With HSE06, we obtain for Hg₃Zn₅S₆Te₂ (space group No. 156) (-0.5% uniaxial deformation along [0001]) a calculated band gap of 0.65 eV. With DD-r²SCANH, we obtain for KGaPbS₄ (space group No. 82) a calculated band gap of 3.08 eV. With PBEsol, we obtain for Ru₃MoN₂ (space group No. 156) a calculated band gap of 0.00 eV. Calculations on AgCoF4 (space group Cmmm) with HSE06 yield a calculated band gap of 1.53 eV. Calculations on LaRuAl (space group No. 12) with HSE06 yield a calculated band gap of 0.00 eV. With LDA, we obtain for ICl₃ (space group No. 2) a calculated band gap of 1.60 eV. Calculations on C₆Cl₂N₂S₄ (space group No. 14) (under 2 GPa pressure) with GAM yield a calculated band gap of 0.68 eV. Calculations on Li₄Ag (space group No. 87) (in the unit cell of Au₄Ag) with PBEsol yield a calculated band gap of 0.00 eV.